First-principles data

Crystal & Symmetry & System & Theory & Remark & Result \\
\hline
zincblende GeSi & - & point defect Ir$_{\mathrm{Si}}$, an ordered alloy, net spin 0 μB at charge +1 and 1 μB at charge 0 & DD-r2SCAN & - & trap level E$_t$ − E$_v$ (1+/0) 0.51 eV; trap depth E$_c$ − E$_t$ (1+/0) 0.59 eV \\
aluminium nitride & - & nearest-neighbor H$_{\mathrm{i}}$–Ti$_{\mathrm{Al}}$ pair, net spin 0 μB at charge +2 and 1 μB at charge +1, in a metastable form at charge +2 & DFT (r2SCAN) & one charge is never the lowest (negative U); the pair isn't bound at some charges; this method missed its lab check & trap level E$_t$ − E$_v$ (2+/1+) 2.22 eV; trap depth E$_c$ − E$_t$ (2+/1+) 2.68 eV \\
low quartz (silicon(IV) oxide) & - & nearest-neighbor S$_{\mathrm{O}}$–Al$_{\mathrm{Si}}$ pair, in its lowest form at each charge & DFT (r2SCAN) & not checked against measurements & trap level E$_t$ − E$_v$ (1+/0) 0.81 eV; rate of change with pressure of E$_T$ − E$_V$ for the (+1/0) level 119 meV/GPa; pressure coefficient of E$_C$ − ε(+1/0) -26 meV/GPa \\
magnesium aluminium oxide spinel & Fd$\bar{3}$m, #227 & point defect Ru$_{\mathrm{i}}$ & hybrid DFT (HSE06) & a lower state may be missing; less sure for a partly filled d or f shell; a charge may not be stable; the host's gap may be too narrow; this method missed its lab check & trap level E$_t$ − E$_v$ (2+/1+) 5.00 eV; trap depth E$_c$ − E$_t$ (2+/1+) 2.19 eV; trap level E$_t$ − E$_v$ (1+/0) 5.22 eV; trap depth E$_c$ − E$_t$ (1+/0) 1.96 eV \\
MgO$_2$Zn & Pmc2$_1$, #26 & point defect B$_{\mathrm{Mg}}$, an ordered alloy & r2SCAN with HSE06 band edges + a hydrogenic model with r2SCAN's band mass & the host's gap may be too narrow; this method missed its lab check & trap level E$_t$ − E$_v$ (1+/0) 3.78 eV; trap depth E$_c$ − E$_t$ (1+/0) 0.08 eV \\
bixbyite indium sesquioxide & Ia$\bar{3}$, #206 & nearest-neighbor H$_{\mathrm{i}}$–N$_{\mathrm{O}}$ pair, net spin 1 μB at charge +3 and 0 μB at charge +2, in a metastable form at charge +3 & hybrid DFT (HSE06) & it has rearranged away from the named sites; one charge is never the lowest (negative U); the pair isn't bound at some charges & trap level E$_t$ − E$_v$ (3+/2+) 0.61 eV; trap depth E$_c$ − E$_t$ (3+/2+) 1.99 eV \\
Al7BN8 & Cm & C on Al's site, an ordered alloy, on the 4b site with 4 N neighbours at a mean 1.90 Å & DD-RSH-CAM & a charge may not be stable; an unsure finite-size correction; the carriers may be the host's own; this method missed its lab check & trap level E$_t$ − E$_v$ (3-/5-) 5.86 eV; trap depth E$_c$ − E$_t$ (3-/5-) 0.04 eV \\
diamond cubic Si & Fd-3m & Zn on Si's site next to interstitial Co, in its lowest form at each charge & DFT (r2SCAN) & the spin is unsure & trap level E$_t$ − E$_v$ (0/1-) 0.23 eV; rate of change with pressure of E$_T$ − E$_V$ for the (0/-1) level -3 meV/GPa; pressure coefficient of E$_C$ − ε(0/-1) -15 meV/GPa \\
InAl7N8 & Cm & Li on Al's site, an ordered alloy, on the 2a site with 4 N neighbours at a mean 1.91 Å & r2SCAN with HSE06 band edges + a polaron self-interaction correction & a lower state may be missing; the host's gap may be too narrow & trap level E$_t$ − E$_v$ (1-/2-) 1.95 eV; trap depth E$_c$ − E$_t$ (1-/2-) 2.58 eV \\
zincblende zinc(II) sulfide & F$\bar{4}$3m, #216 & point defect C$_{\mathrm{i}}$ & DD-RSH-CAM & a lower state may be missing; this method missed its lab check & trap level E$_t$ − E$_v$ (1+/0) 1.83 eV; trap depth E$_c$ − E$_t$ (1+/0) 2.26 eV; trap level E$_t$ − E$_v$ (0/1-) 3.04 eV; trap depth E$_c$ − E$_t$ (0/1-) 1.05 eV; trap level E$_t$ − E$_v$ (1-/2-) 3.51 eV; trap depth E$_c$ − E$_t$ (1-/2-) 0.58 eV \\
alpha-aluminium oxide & - & nearest-neighbor H$_{\mathrm{i}}$–F$_{\mathrm{O}}$ pair, net spin 1 μB at charge +1 and 0 μB at charge 0 & DD-r2SCAN & one charge is never the lowest (negative U) & trap level E$_t$ − E$_v$ (1+/0) 5.11 eV; trap depth E$_c$ − E$_t$ (1+/0) 5.04 eV \\
zincblende boron monoarsenide & - & nearest-neighbor C$_{\mathrm{As}}$–Be$_{\mathrm{B}}$ pair, in its lowest form at each charge & hybrid DFT (HSE06) & the pair may not be bound; not checked against measurements & trap level E$_t$ − E$_v$ (1-/2-) 0.50 eV; rate of change with pressure of E$_T$ − E$_V$ for the (-1/-2) level -1 meV/GPa; pressure coefficient of E$_C$ − ε(-1/-2) -5 meV/GPa \\